| Crystal | System | Functional | Isotropic part of the nitrogen-14 hyperfine tensor [MHz] | ¹⁴N anisotropic hyperfine constant b (A∥ = a + 2b) [MHz] | ¹⁴N quadrupole coupling constant e²qQ/h [MHz] | net unpaired spin inside the atomic Voronoi polyhedron [electrons] |
|---|---|---|---|---|---|---|
| aluminium nitride | Pt_Al, charge 0, spin 3/2, about C3v symmetry, nucleus: N with 4 Al at 1.89 to 1.91 Å, 3.11 Å from the atom with the most spin | DD-PBE0 on HSE06 geometries | 2.00 | 0.49 | 0.06 | 0.030 |